DFT results

Within scalar-relativistic r²SCAN, a neutral Cu atom interacting with a neutral Mo atom in vacuum (lowest electronic state found, spin-unrestricted) is found to have a 2M_S at R = 2.2 Å of 5.

Within r²SCAN+rVV10 on rev-vdW-DF2 geometries, an ordered monolayer of the amine C4H11N (R-NH2 → RNH2*, R = butyl) on adsorbate-free α-Al2O3(0001) (remark: not checked against measurements; a small difference, which magnifies errors) is found to have an energy change per molecule added on taking the packing density from 2.56 to 3.41 per nm² (negative if energy is released) of -1.5 eV and an energy change per molecule added on taking the packing density from 3.41 to 5.11 per nm² (negative if energy is released) of -1.2 eV.

the gas-phase reaction Lu(NH2)3 → Lu(NH2)2 + NH2 was studied in ωB97M(2)//PBE0-D3(BJ) (remark: not checked against measurements), where its enthalpy of bond dissociation at 298 K equals 395.1 kJ mol⁻¹.

the reaction Ru(CH3C(CH2)C(CH2)CH2)* → Ru* + CH3C(CH2)C(CH2)CH2* on Ru/Si-terminated CsCl-type RuSi(110) was studied in optB88-vdW//rev-vdW-DF2 (remark: the same calculation in rev-vdW-DF2 missed its lab check; a much lower path may exist; DFT didn't follow the whole path), where its energy barrier for the surface reaction from the adsorbed initial state equals 2.83 eV.

A hafnium dopant on a gallium site (Hf_Ga) in alpha-gallium nitride (charge +1, no free-carrier scattering, 1e20 defects/cm³, averaged over directions) was studied in PBEsol (partly with r²SCAN force constants) + T-matrix and Boltzmann transport (remark: the same calculation in r2SCAN missed its lab check on dopants that give free carriers; the defect's scattering is probably a little low; from a small supercell, whose images affect the defect strongly), where its κ_lat(200 K) equals 138 W/(m K), its κ_lat(400 K) equals 81.3 W/(m K) and its κ_lat(600 K) equals 59.3 W/(m K).

the gas-phase dissociative ionization e⁻ + MeNH2 → NHMe + H⁺ + 2 e⁻ (parent molecule: methylamine) was studied in B2GP-PLYP-D3(BJ)//ωB97X-D3(BJ) (remark: this method's mean absolute error is over its lab check's limit), where its Eth (thermochemical, 0 K) equals 17.70 eV.

one extra Al atom in a BPSG network with three B and two P to every 14 Si (charge +1, Fermi level at mid-gap, mean over cells' lowest sites) was studied in r²SCAN+rVV10 on r²SCAN geometries (remark: not checked against measurements; the glass is a bond-switching model), where its dissolution energy relative to bulk Al equals -1.99 eV and its solution energy referenced to the isolated Al atom equals -5.73 eV.

An interstitial tungsten atom (W_i) in wurtzite indium nitride in P63mc was studied in r2SCAN meta-GGA (remark: the guest may have taken a host atom's site), where its W–N nearest-neighbour bond length for charge +6 equals 1.87 Å.

Within a collision-limit estimate on CCSD(T)//PBE0-D3(BJ) with Lindemann falloff, the gas-phase reaction Al(N(CH3)2)2(CH3O) → Al(N(CH3)2)(CH3O) + N(CH3)2 (remark: not checked against measurements) is found to have an upper bound on the rate constant as log10(k/s⁻¹), 300 °C, 100 Pa N2 of -15.1.

An O atom (bonded to 1 In, 1 Ga and 1 Zn; 3.68 Å from the defect) at an O vacancy holding two H (charge +2; as one H on metal and a hydroxyl; the missing O was bonded to 2 Ga and 1 Zn; nearest metals Ga at 1.9 Å, Ga at 1.9 Å, Zn at 2.6 Å, In at 3.6 Å and Ga at 3.8 Å) in low-density a-InGaZnO4 (ρ = 5.24 g/cm³) was studied in r2SCAN meta-GGA (remark: not checked against measurements; a learned potential made the glass; without the cell's charged background, about 0.2 eV higher per unit of positive charge; with the core hole its sign may differ), where its initial-state oxygen 1s core-electron binding energy minus its mean value in the film without defects equals 0.28 eV and its O 1s binding energy shift in the initial-state approximation, relative to the same atom without the defect equals 0.17 eV.

Within r²SCAN+rVV10, the etch step (*O)TiF3 + HF(g) → *OH + TiF4(g) (HF breaking the last Ti-O back bond; once the site has reacted with 2 HF; Ti in place of the reacting Si atom; the site also has a dative bond to *OH) on α-cristobalite SiO2(101) surface with 4.9 single silanols/nm² (1.63 nm² cell) is found to have a Ti-F distance at the transition state (a bond that the reaction forms) of 2.36 Å, a O-H distance at the transition state (a bond that the reaction forms) of 1.19 Å, a scissile F–H bond length in the transition structure of 1.13 Å, a Ti-O distance at the transition state (a bond that the reaction breaks, shortest of 3) of 2.14 Å and a Ti-O distance at the transition state (a bond that the reaction breaks, longest of 3) of 2.40 Å.

Within HSE06 hybrid DFT, interstitial O in a non-crystalline In-Ga-Zn mixed oxide (In:Ga:Zn = 2:1:1 by moles of metal) (at a site where it rests at charge 0 as a peroxide ion, with O bonded to In at 2.25 Å, In at 2.38 Å, In at 2.43 Å, and O bonded to In at 2.27 Å, Ga at 2.34 Å, In at 2.47 Å) (remark: a learned potential made the glass; not checked against measurements, and a related check on crystals missed; a single hole may be bound too weakly; one site in one model; includes a lasting rearrangement of the glass) is found to have a charge-state transition level (0/-1) under the CBM of 0.52 eV, a charge-state transition level (-1/-2) under the CBM of 0.99 eV, a charge-state transition level (0/-1) referenced to the VBM of 1.83 eV and a charge-state transition level (-1/-2) referenced to the VBM of 1.35 eV.